amorphous In-Ga-Zn oxide (In:Ga:Zn = 1:1:2), O atom (bonded to 1 In, 1 Ga and 2 Zn; 3.36 Å from the defect) at interstitial H (charge +1; as a hydroxyl; nearest metals Zn at 2.2 Å, Zn at 2.4 Å, Zn at 2.5 Å, Ga at 2.5 Å and In at 2.7 Å) by LAK on r²SCAN geometries (remark: such values missed their lab check; a learned potential made the glass) -> ¹⁷O QCC (C_Q) -2.61 MHz
wurtzite Al<sub>0.83</sub>Sc<sub>0.17</sub>N with 16.7% Lu on the cation sublattice, zero pressure, one Al<sub>32</sub>Sc<sub>8</sub>Lu<sub>8</sub>N<sub>48</sub> SQS by HSE06 on r²SCAN+rVV10 geometries (remark: this method missed its lab check) -> theoretical band-gap energy (counting any defect levels) 4.55 eV
TiSi in Pnma, (201) facet, outer planes as cut: Ti/Ti/TiSi/Si at depths of 0.0/0.1/0.7/1.3 Å, axes: 6.5 × 3.6 × 5.0 Å by optB88-vdW//rev-vdW-DF2 (remark: not checked against measurements) -> work function φ 3.67 eV
amorphous Al2O3 with 7.2 F per nm², surface Al atom (bonded to 4 O; 2.9 Å below the surface's top heavy atom; one of 2 alike) by PBEsol ΔSCF on r²SCAN+rVV10 geometries (remark: its lab check passed, but had no case like this; one small patch, and a learned potential made the glass; the surface is metastable, as it has a lower form) -> Al 2p3/2 CLS relative to the substrate component -0.61 eV